DFT results

| Compound | Symmetry | System | Theory | Lowest optical phonon at the zone centre (negative if imaginary) [cm⁻¹] |
|---|---|---|---|---|
| iron silicide (FeSi) | #221 | under biaxial strain of +3% in the (001) plane, other dimensions fixed | DFT-HSE06 | 272.6 |